Computed values

rVV10 predicts that ordered W0.75Mo0.25S1.25Se0.75 (P3m1, no. 156) (-0.8% [11-20] uniaxial strain) has an elastic strain energy of 0.759 meV per atom and a longitudinal stress in uniaxial tension (+) or compression (−) of -1.565 GPa. GFN1-xTB (tight binding) predicts that ZrMoS4 (Pm) (-1.5% biaxial strain in the (001) plane) (remark: doubtful: it relaxed to a cell whose proportions differ from the given one's by over 8%) has an elastic strain energy of 4.633 meV per atom and a mean in-plane stress σ_∥ (positive = tensile) of -2.609 GPa. GGA-PBEsol gives orthorhombic BaSi2 (+0.5% [001] uniaxial strain) an elastic strain energy of 0.112 meV per atom and a longitudinal stress in uniaxial tension (+) or compression (−) of 0.259 GPa. MACE-MPA-0 (machine-learned potential) gives Ga3AgBa (I4mm, no. 107) ((001) biaxial strain, ε = +0.8%) an elastic strain energy of 0.510 meV per atom and a mean in-plane stress σ_∥ (positive = tensile) of 0.431 GPa. r²SCAN predicts that zinc blende BeS ((111) biaxial strain, ε = +1%) has an elastic strain energy of 1.997 meV per atom and a mean in-plane stress σ_∥ (positive = tensile) of 2.287 GPa. r²SCAN gives InSr3O (Pm-3m, no. 221) ((001) biaxial strain, ε = -2%) (remark: doubtful) an elastic strain energy of 2.791 meV per atom. Vashishta (force field) gives WZ InP ((11-20) biaxial strain, ε = -1.6%) an elastic strain energy of 4.569 meV per atom and a mean in-plane stress σ_∥ (positive = tensile) of -1.676 GPa. r²SCAN gives PdP2O6 (Pmna, no. 53) (+1.5% [100] uniaxial strain) an elastic strain energy of 1.112 meV per atom and a longitudinal stress in uniaxial tension (+) or compression (−) of 1.786 GPa.